Formula, Symmetry, Case, Method, Remark, Result
monoclinic K2ThSnSe4, "P2/m, No. 10", "neutral antisite Th on the K sublattice (site 2 of 2), supercell size: 32 atoms, reference: pure elements", r2SCAN+rVV10, doubtful: it includes the strain energy of another functional's geometry, formation energy 2.49 eV
monoclinic Al4Ni, "C2/m, No. 12", -, vdW-DF2, -, density of states within about 0.4 eV of the Fermi level 0.349 states/eV per atom